Q: What does PET-MAD-S 1.6 (machine-learned potential) give for Ag2PtF6 (R-3) (remark: without LO-TO splitting)?
A: The highest zone-center phonon frequency is 578 cm⁻¹.